{"formula": "TaBr5 adsorbed on Si-terminated TaSi2(10-12) precovered with 17.7 Ta per nm²", "case": "1.53 nm² cell", "xc": "rev-vdW-DF2", "remark": "the surface itself rearranges; an adsorbed state may be short-lived; it may split as it lands; the layer has a lower arrangement that the search missed", "net Bader charge of the adsorbate [e]": -1.57, "change in surface work function after adsorption [eV]": 0.66, "upper end of the adsorbate's harmonic vibrational spectrum [1/cm]": 200}
{"formula": "SiH3N(CH3)2 adsorbate on the Co/Si-terminated CoSi(100) surface carrying 1.9 C2H5C5H4 per nm²", "case": "slab cell with a surface area of 1.56 nm²", "xc": "rev-vdW-DF2", "remark": "an adsorbed state may be short-lived; it may split as it lands", "net Bader charge of the adsorbate [e]": -0.22, "change in surface work function after adsorption [eV]": -0.20, "upper end of the adsorbate's harmonic vibrational spectrum [1/cm]": 3053}
{"formula": "acetic acid adsorbed on Cu(100), with half a layer of Cl in fourfold hollows (c(2×2))", "case": "not dissociated, surface concentration 0.99E14 cm-2", "xc": "r2SCAN+rVV10", "net Bader charge of the adsorbate [e]": -0.01, "Φ(with adsorbate) − Φ(without adsorbate) [eV]": -0.29}
{"formula": "H2O on Rh(211) with 1.7 preadsorbed MeCp ligands per nm²", "case": "slab cell with a surface area of 1.78 nm²", "xc": "rev-vdW-DF2", "remark": "the layer rearranges into a lower form than its reference", "net Bader charge of the adsorbate [e]": 0.00, "change in surface work function after adsorption [eV]": 0.00, "upper end of the adsorbate's harmonic vibrational spectrum [1/cm]": 3512}
{"formula": "SiH2I2 adsorbed on the I-precovered (5.6 nm⁻²), Si-terminated (112) surface of tetragonal WSi2", "case": "slab cell with a surface area of 1.24 nm²", "xc": "rev-vdW-DF2", "remark": "the surface itself rearranges; the layer has a lower arrangement that the search missed; may include a further rebuilding of the surface", "net Bader charge of the adsorbate [e]": 0.00, "change in surface work function after adsorption [eV]": 0.10, "upper end of the adsorbate's harmonic vibrational spectrum [1/cm]": 2198}
{"formula": "COOH adsorbed on Ru(0001) with a precoverage of 2.9 CH2CHCH2 nm⁻²", "case": "slab cell with a surface area of 1.02 nm²", "xc": "rev-vdW-DF2", "net Bader charge of the adsorbate [e]": -0.53, "change in surface work function after adsorption [eV]": 0.18, "upper end of the adsorbate's harmonic vibrational spectrum [1/cm]": 3487}
{"formula": "Mo(N(CH3)2)4 adsorbed on Mo(110) precovered with 9.1 CO per nm²", "case": "slab cell with a surface area of 1.75 nm²", "xc": "rev-vdW-DF2", "net Bader charge of the adsorbate [e]": 1.41, "change in surface work function after adsorption [eV]": -2.28, "upper end of the adsorbate's harmonic vibrational spectrum [1/cm]": 3087}
{"formula": "SiHI2/Si-terminated NbSi2(10-12) with an Cl precoverage of 9.1 nm⁻²", "case": "slab cell with a surface area of 1.53 nm²", "xc": "rev-vdW-DF2", "remark": "the surface itself rearranges; the layer rearranges into a higher form than its reference, and a lower one may exist; the layer has a lower arrangement that the search missed; the search may have missed a lower arrangement of the layer; may include a further rebuilding of the surface", "net Bader charge of the adsorbate [e]": 0.01, "change in surface work function after adsorption [eV]": 0.19, "upper end of the adsorbate's harmonic vibrational spectrum [1/cm]": 2153}
{"formula": "CH3CHCH adsorbed on Al-terminated D023-ZrAl3(110)", "xc": "rev-vdW-DF2", "net Bader charge of the adsorbate [e]": -0.99, "adsorption-induced work function shift Δφ for a surface area of 1.47 nm² per adsorbate [eV]": -0.34, "upper end of the adsorbate's harmonic vibrational spectrum [1/cm]": 3021}
{"formula": "Ir(CH2CHCH2) adsorbed on Si-terminated IrSi(011) (axes b < a < c) precovered with 15.3 Si per nm²", "case": "1.57 nm² cell", "xc": "rev-vdW-DF2", "remark": "the surface itself rearranges; an adsorbed state may be short-lived; the layer is metastable", "net Bader charge of the adsorbate [e]": -1.63, "change in surface work function after adsorption [eV]": -0.22, "upper end of the adsorbate's harmonic vibrational spectrum [1/cm]": 3100}
{"formula": "CCCHCHCO/Ir(100)", "xc": "rev-vdW-DF2", "net Bader charge of the adsorbate [e]": -0.67, "adsorption-induced work function shift Δφ for a surface area of 1.19 nm² per adsorbate [eV]": -0.19, "upper end of the adsorbate's harmonic vibrational spectrum [1/cm]": 3038}
{"formula": "CH3CC on Al-terminated NiAl(100)", "xc": "rev-vdW-DF2", "net Bader charge of the adsorbate [e]": -2.60, "adsorption-induced work function shift Δφ for a surface area of 1.0 nm² per adsorbate [eV]": 0.02, "upper end of the adsorbate's harmonic vibrational spectrum [1/cm]": 2987}
{"formula": "Si2H6 adsorbed on Ru/Si-terminated CsCl-type RuSi(110) precovered with 12.3 F per nm²", "case": "0.97 nm² cell", "xc": "rev-vdW-DF2", "remark": "the surface itself rearranges; the layer rearranges into a lower form than its reference; an adsorbed state may be short-lived; it may split as it lands; the layer has a lower arrangement that the search missed; may include a further rebuilding of the surface", "net Bader charge of the adsorbate [e]": 0.09, "change in surface work function after adsorption [eV]": -0.42, "upper end of the adsorbate's harmonic vibrational spectrum [1/cm]": 2192}
{"formula": "SiMe3(NHSiMe3) adsorbed on Si0.5Ge0.5(100)-(2×1), with one Cl on each dimer atom", "case": "not dissociated, surface concentration 0.82E14 cm-2", "xc": "r2SCAN+rVV10", "remark": "one random arrangement of the alloy", "net Bader charge of the adsorbate [e]": 0.02, "vacuum-level change caused by the adsorbate [eV]": 0.02}
{"formula": "SiH4 adsorbed on Si-terminated MnP-type RhSi(011) (axes b < a < c) precovered with 4.4 PF3 per nm²", "case": "slab cell with a surface area of 1.58 nm²", "xc": "rev-vdW-DF2", "remark": "an adsorbed state may be short-lived; it may split as it lands", "net Bader charge of the adsorbate [e]": 0.03, "change in surface work function after adsorption [eV]": -0.02, "upper end of the adsorbate's harmonic vibrational spectrum [1/cm]": 2186}
{"formula": "Si-terminated tetragonal MoSi2(112) with 1.8 C6H6 per nm² preadsorbed plus adsorbed atomic I", "case": "slab cell with a surface area of 1.65 nm²", "xc": "rev-vdW-DF2", "remark": "an adsorbed state may be short-lived", "net Bader charge of the adsorbate [e]": -0.46, "change in surface work function after adsorption [eV]": 0.25, "upper end of the adsorbate's harmonic vibrational spectrum [1/cm]": 114}
{"formula": "pyridine adsorbed on Si(100)-(2×1), with one Br on each dimer atom", "case": "not dissociated, surface concentration 0.85E14 cm-2", "xc": "r2SCAN+rVV10", "net Bader charge of the adsorbate [e]": 0.01, "vacuum-level change caused by the adsorbate [eV]": -0.23}
{"formula": "SiH4 adsorbed on Si-terminated NiSi2(111) precovered with 5.2 CH2CHCH2 per nm²", "case": "1.15 nm² cell", "xc": "rev-vdW-DF2", "remark": "the surface itself rearranges; the layer has a lower arrangement that the search missed; the search may have missed a lower arrangement of the layer", "net Bader charge of the adsorbate [e]": 0.01, "change in surface work function after adsorption [eV]": -0.01, "upper end of the adsorbate's harmonic vibrational spectrum [1/cm]": 2181}
{"formula": "Co(CO)4/Si-terminated CoSi2(111) with an Cl precoverage of 8.1 nm⁻²", "case": "slab cell with a surface area of 1.12 nm²", "xc": "rev-vdW-DF2", "remark": "the surface itself rearranges", "net Bader charge of the adsorbate [e]": 0.01, "change in surface work function after adsorption [eV]": 0.11, "upper end of the adsorbate's harmonic vibrational spectrum [1/cm]": 2055}
{"formula": "RuCp2 adsorbed on InP(100)-(2×2), ending in P dimers with one H each", "case": "not dissociated, surface concentration 0.72E14 cm-2", "xc": "r2SCAN+rVV10", "net Bader charge of the adsorbate [e]": -0.02, "vacuum-level change caused by the adsorbate [eV]": -0.30}
{"formula": "adsorbed AlCl3I on the Al/Cu-terminated (001) facet of the η2 phase of CuAl (lattice parameters a > c > b)", "xc": "rev-vdW-DF2", "remark": "some starts fell apart, so it may be short-lived", "net Bader charge of the adsorbate [e]": -1.25, "adsorption-induced work function shift Δφ for a surface area of 1.23 nm² per adsorbate [eV]": 0.45, "upper end of the adsorbate's harmonic vibrational spectrum [1/cm]": 340}
{"formula": "C2H4 adsorbate on a fluorinated m-ZrO2(-111) slab, 18.0 F atoms/nm²", "case": "not dissociated, surface concentration 0.75E14 cm-2", "xc": "r2SCAN+rVV10", "remark": "the surface is metastable, as it has a lower form", "net Bader charge of the adsorbate [e]": 0.07, "vacuum-level change caused by the adsorbate [eV]": -0.24}
{"formula": "SiHCl2/Si-terminated Mo3Si(110) with an Cl precoverage of 8.9 nm⁻²", "case": "slab cell with a surface area of 1.35 nm²", "xc": "rev-vdW-DF2", "remark": "the layer rearranges into a higher form than its reference, and a lower one may exist", "net Bader charge of the adsorbate [e]": -0.23, "change in surface work function after adsorption [eV]": -0.20, "upper end of the adsorbate's harmonic vibrational spectrum [1/cm]": 1640}
{"formula": "SiH(NMe2)3 adsorbed on α-cristobalite SiO2(101) with 4.9 F per nm²", "case": "not dissociated, surface concentration 0.61E14 cm-2", "xc": "r2SCAN+rVV10", "net Bader charge of the adsorbate [e]": 0.04, "vacuum-level change caused by the adsorbate [eV]": -0.27}